DFT results

AgAl₅ (P2/m) / PET-OMat-S (machine-learned potential) / Hill-averaged shear modulus GH: 20.09 GPa / E_Hill: 55.68 GPa / polycrystalline Poisson's ratio ν (Hill average): 0.386 / longitudinal wave velocity of the polycrystalline aggregate: 5.175 km s⁻¹ / transverse acoustic velocity vT in polycrystalline form: 2.234 km s⁻¹ / Debye temperature from elastic wave velocities: 294.0 K
ZrAuBr₆ (P1̄) / r2SCAN+D3(BJ) / crystal density: 5.386 g/cm^3 / nearest-neighbor distance averaged over all atoms: 2.570 Å / lattice parameter a: 6.336 Å / b-axis lattice constant: 6.815 Å / cell length c: 6.978 Å / first-shell ⟨d⟩ at the Br site: 2.614 Å
Ba2ScBiO6 (R-3), +1% biaxial strain in the (0001) plane / GGA-PBEsol / lattice parameter a: 5.963 Å / cell length c: 14.33 Å / crystal density: 7.051 g/cm^3 / nearest-neighbor distance averaged over all atoms: 2.241 Å / minimum first-shell distance around Bi: 2.107 Å / longest Bi–X distance (X = first-shell neighbor): 2.107 Å
B-V2O5 (C2/c), +1.5% biaxial strain in the (010) plane / r²SCAN / longest O–X distance (X = first-shell neighbor): 1.795 Å / strain along the (010) plane normal: -1.126 %